First-principles data

Compound  Theory  Zero-point energy change on adsorption [eV]  Net Bader charge on the adsorbate [e]  Work function change on adsorption (one adsorbate per 1.01 nm²) [eV]  Highest harmonic wavenumber of the adsorbate [cm-1]
Al(CH3)Cl2* on Al/Ru-terminated RuAl(110)  rev-vdW-DF2  0.01  -0.11  0.13  3002